{"formula": "tetragonal Ga2Se2Te", "sg": "I4_1md", "case": "+1% uniaxial strain along [001]", "xc": "PBEsol", "minimum optical phonon frequency ω_min at the Γ point (imaginary modes negative) [cm-1]": 38.41, "mean clamped-ion dielectric constant": 7.277, "directionally averaged long-wavelength refractive index": 2.698, "refractive index difference ne − no": -0.117}